[RPBE//rev-vdW-DF2] acetylacetonate release SiCl₃OC(CH₃)(CHC(CH₃)(O))* → acac* + SiCl₃* on mixed Ni/Si-terminated NiSi(111), acac: acetylacetonate (remark: not checked against measurements; a lower, chelated state may have been missed): reaction energy (each species adsorbed separately) = -0.89 eV
[ωB97M-V//r2SCAN+rVV10] 2×1-reconstructed Si(100) with both atoms of each dimer terminated by one Cl apiece, reaction Cl* + GeH4 → H* + GeH3Cl, cell footprint 1.18 nm² (remark: not checked against measurements): reaction energy (from the separated reactants to the adsorbed products) = 0.09 eV, reaction energy (from the separated reactants to the separated products) = 0.24 eV
[RPBE//rev-vdW-DF2] reaction Ru(Me-amd)2* + H* → Ru(Me-amd)* + HMe-amd* on Al-terminated RuAl(100), HMe-amd: N,N'-dimethylacetamidine, Me-amd: N,N'-dimethylacetamidinate (remark: this method puts whole depositions too far uphill): reaction energy (each species adsorbed separately) = 0.44 eV
[optB88-vdW//rev-vdW-DF2] bond scission of adsorbed SiH₂I that gives SiH₂* and I* on molybdenum (110) (remark: not checked against measurements): reaction energy (each species adsorbed separately) = -1.46 eV